Calculations on Y6IrI10 (P-1) with r2SCAN+rVV10 yield a volume of 36.8 Å³ per atom.
With r²SCAN, we obtain for AlAuCa₂ (Amm2) an energy of formation of -0.54 eV per atom.
With r²SCAN, we obtain for MnSi₄P₄ (P1) a field gradient Vzz (Mn) of -2.48 ×10²¹ V/m², a field gradient's asymmetry (Mn) of 0.82, a quadrupole coupling size (Mn) of 19.8 MHz and a highest NQR line (Mn) of 5.39 MHz.
Calculations on La3Mg2Ga (P-3m1) with r²SCAN yield an interband ε2 (3 eV) of 11 and an interband ε2 (5 eV) of 6.0.
With r2SCAN+U, we obtain for MnSO₄F (P1̄) a bulk over shear modulus of 1.74, a longitudinal sound speed of 5.28 km/s, a transverse sound speed of 3.02 km/s, a mean sound speed of 3.35 km/s, a Debye temperature of 433 K and a minimum lattice thermal conductivity of 1.2 W/(m K).
With r²SCAN, we obtain for AlGaCu₂Sr₂O₇ (Ima2) a mean spins with what they induce (Cu) of 0.72 μB.
Calculations on BiCu₂O₆As (Pnma) with r2SCAN+U yield an energy above hull of 6 meV/atom, a density of 6.78 g/cm³ and a formation energy with spin-orbit coupling of -1.188 eV/atom.
With r2SCAN+rVV10, we obtain for HfMnSe₄ (P2/m) an energy of formation of -1.06 eV per atom.
Calculations on ZnNaKTe₂ (C2/c) with r2SCAN+rVV10 yield an electron density of states mass of 0.27 m_e, an effective density of conduction states at 300 K of 3.5e+18 per cm³, a distance to the next conduction band of 0.40 eV, a hole mass of 1.1 m_e, a hole density of states mass of 1.1 m_e and an effective density of valence states at 300 K of 2.8e+19 per cm³.
With r²SCAN, we obtain for Sc₄TeSe₂ (Cmcm) a shear modulus of 31.7 GPa, a Young's modulus of 84.0 GPa, a Poisson ratio of 0.32, a density of 4.97 g/cm³, a hydrostatic bulk modulus of 79.1 GPa and a universal anisotropy index of 0.81.
Calculations on Pd₆Ba₂Sb (C2/m) with r²SCAN yield a states at the Fermi level per eV per atom of its element (Ba 5d) of 0.36, a states at the Fermi level per eV per atom of its element (Pd 4d) of 0.43, a states at the Fermi level per eV per atom of its element (Sb 5s) of 0.070 and a states at the Fermi level per eV per atom of its element (Sb 5p) of 1.12.
Calculations on ThAg₂BaI₈ (P1̄) with r2SCAN+rVV10 yield a theoretical least direct gap of 2.70 eV and a theoretical band gap with spin-orbit coupling of 2.39 eV.
With r²SCAN, we obtain for Ru₃NiZr₄ (Pmmm) a log moment slope with log volume of 1.68 and a hydrostatic bulk modulus of 176 GPa.
Calculations on NdMnSbO (P4/nmm) with r2SCAN shifted to the HSE06 gap yield a refractive index at 589 nm (across c) of 3.71 and a refractive index at 589 nm (along c) of 3.68.
Calculations on ZrOSCl₆ (P2₁/c) with r2SCAN+rVV10 yield a theoretical band gap of 3.53 eV.
Calculations on Cu₄IrLa (Cmmm) with r²SCAN yield a states at Fermi level with spin-orbit coupling of 0.31 per eV per atom and a cohesive energy with spin-orbit coupling of 4.60 eV/atom.
With r2SCAN+rVV10, we obtain for Y3Sb2S (Immm) a quadrupole coupling size (S) of 2.41 MHz and a highest NQR line (S) of 1.20 MHz.
Calculations on C₈H₁₆Au₂N₈Pt (P1̄) with r2SCAN+rVV10 yield an elastic constant (C24) of -3.3 GPa, an elastic constant (C25) of 0.2 GPa, an elastic constant (C26) of -7.7 GPa, an elastic constant (C34) of 1.4 GPa, an elastic constant (C35) of 2.2 GPa and an elastic constant (C36) of 2.0 GPa.
With r²SCAN, we obtain for Ru₂NiNb (P4/mmm) an absorption of a small sphere in water (400 to 700 nm) of 7.1 μm²/μm³ and an absorption of a small sphere in water (700 to 1350 nm) of 3.1 μm²/μm³.
With HSE06, we obtain for Mn₂HgRb₃Cl₉ (P3̄m1) a theoretical band gap of 2.80 eV.
Calculations on hcp Sc (P63/mmc) with r²SCAN yield a nearest neighbours (Sc–Sc) of 3.27 Å.
With r²SCAN, we obtain for PtPd₄Ba (Cmmm) a states at Fermi level with spin-orbit coupling of 0.86 per eV per atom.
With r²SCAN, we obtain for Mg2RhPd (P4/mmm) a mean Bader charge (Mg) of 1.58 e, a mean Bader charge (Rh) of -1.75 e and a mean Bader charge (Pd) of -1.42 e.
Calculations on In₂Ni₃Mg₂ (R3̄m) with r²SCAN yield a width of hyperbolic range of 0.00 eV and a mean interband ε2 from 800 to 2500 nm of 36.
Calculations on GaLaSr₂O₅ (Fmmm) with r2SCAN shifted to the HSE06 gap yield a refractive index at 589 nm (along a) of 1.96, a refractive index at 589 nm (along b) of 1.95 and a refractive index at 589 nm (along c) of 1.94.
Calculations on SnRhMgSc (F4̄3m) with r2SCAN shifted to the HSE06 gap yield a direct absorption at 589 nm of 69 per μm and an efficiency of an ideal solar cell 0.5 μm thick by direct absorption of 7.6 %.
With r²SCAN, we obtain for SnAu₂Ca₈ (C2/m) an energy of formation of -0.50 eV per atom.
With r²SCAN, we obtain for NiCo₂Si (I4̄m2) an interband ε2 (0.5 eV) of 44, an interband ε2 (0.75 eV) of 29, an interband ε2 (1 eV) of 27, an interband ε2 (1.25 eV) of 31, an interband ε2 (1.5 eV) of 27 and an interband ε2 (2 eV) of 28.
Calculations on ZrTi2H4 (Fd-3m) with r²SCAN yield a reflectance (450 nm) of 46 %, a reflectance (550 nm) of 60 %, a reflectance (633 nm) of 69 % and a reflectance (650 nm) of 69 %.
With r²SCAN, we obtain for AlZnAu₆Ba₂ (R3̄m) a permittivity at 633 nm (ε1) of -5.9 and a permittivity at 633 nm (ε2) of 15.
With r²SCAN, we obtain for Ga₅RhTi₆ (Immm) a volume of 15.4 Å³ per atom.
Calculations on CdNaPO₄ (Pnma) with r²SCAN yield an electron mass (along b) of 0.42 m_e, an electron mass (along a) of 0.43 m_e and an electron mass (along c) of 0.52 m_e.